Computed values

According to HSE06+D3, monoclinic WMoSTeSe2 [Cm] has an enthalpy of mixing ΔH_mix from the Pm end members WMoSSe3 and WMoSTe3 of 2.058 meV per atom.